When the Hf-F pair (Hf_{In}–F_{i}) in IGZO (space group #10) (with its cations ordered, on the In site with 6 O neighbours at a mean 2.19 Å, net spin 1 μB at charge +1 and 0 μB at charge 0, in a metastable form at charge 0) is calculated with HISS + one-dimensional multiphonon theory with HSE06 coupling (remark: other routes probably dominate; such values missed their lab check badly, and real capture can be far faster), the direct multiphonon capture cross-section at 300 K (electron capture at charge +1) is 2.5e-16 cm². We ran harmonic transition-state theory on optB88-vdW//rev-vdW-DF2 on the reaction Si3H8* → SiH3SiH2* + SiH3* on Ru/Si-terminated CsCl-type RuSi(110) precovered with 2.1 tmm per nm² (0.97 nm² cell, tmm: trimethylenemethane) (remark: the same calculation in rev-vdW-DF2 missed its lab check on clean surfaces' barriers; a bond is so stretched that an adsorbate may be little more than its pieces; the barrier may be far too high, as the path may not begin at the reactant's lowest pose; the layer rearranges into a higher form than its reference, and a lower one may exist) and found that its log10 of the backward rate constant in s⁻¹ (300 °C, per site at unit coverages) is -7.0. We ran r2SCAN+rVV10 on the band of the symmetric Mo-O stretch of O bonded to two Hf and Mo (one mode per cell) at the reacting site after the step O-H* + O-MoO2Cl* → (O)2MoO2* + HCl (earlier: MoO2Cl2 binds at O-H and loses Cl as HCl) on hydroxylated monoclinic HfO2(001) slab carrying 7.6 bridging OH groups per square nanometer (1.1 nm² cell) (remark: not checked against measurements; the product may have lower forms) and found that its infrared intensity (per cell, field normal to the surface) is 44 km/mol. We ran DFT-HSE06 on an Al dopant on a Hf site in ordered Hf0.5Zr0.5O2 (space group #7) (net spin 1 μB at charge 0 and 0 μB at charge -1) (remark: the same atoms are lower as another defect; such values missed their lab check) and found that its effective phonon energy (charge 0, along the 0/-1 configuration coordinate) is 30 meV, its relaxation energy (charge -1, from the geometry of charge 0) is 1.50 eV, its Huang Rhys factor (charge -1, from the geometry of charge 0) is 39, its effective phonon energy (charge -1, along the 0/-1 configuration coordinate) is 35 meV and its emission width at 0 K (electron capture at charge 0) is 0.58 eV.